First-principles data

[BEEF-vdW] Zr3AlN in Cmcm, (110) surface, 9.6-Å-thick slab: density of states within about 0.2 eV of the Fermi level = 0.900 states/eV per atom
[r2SCAN+D3(BJ)] ScPd5Ag2 in I4/mmm (remark: doubtful): density of states within about 0.2 eV of the Fermi level = 0.463 states/eV per atom
[r2SCAN] Sc4Ru3Fe in I4/mmm, (100) surface, 6.7-Å-thick slab: density of states within about 0.2 eV of the Fermi level = 0.741 states/eV per atom, spin polarisation near the Fermi level = -27.39 %, largest spin moment on one atom = 3.119 μB
[WC] Pt2NiSi4 in R-3m: density of states within about 0.2 eV of the Fermi level = 0.349 states/eV per atom
[r2SCAN] K2NiF4-type K2CoF4 in I4/mmm, (001) surface, 6.5 Å film: density of states within about 0.2 eV of the Fermi level = 0.579 states/eV per atom, spin polarisation near the Fermi level = -100 %, largest spin moment on one atom = 2.742 μB
[r2SCAN+D3(BJ)] HfZrNbS6 in P312: density of states within about 0.2 eV of the Fermi level = 0.480 states/eV per atom
[r2SCAN] BaAg2Sb2 in P4/nmm, (110) surface, 7.2-Å-thick slab: density of states within about 0.2 eV of the Fermi level = 0.553 states/eV per atom
[r2SCAN+D3(BJ)] LaTe2S in Cmcm: density of states within about 0.2 eV of the Fermi level = 0.157 states/eV per atom